formula & space group & theory & ΔH$_f$ [eV/atom] \\
\hline
Co$_2$MoB$_4$ & Immm, #71 & optB88-vdW & -0.37 \\
Mg$_3$Cd$_4$Se$_2$Te$_5$ & R3m, #160 & r²SCAN & -0.84 \\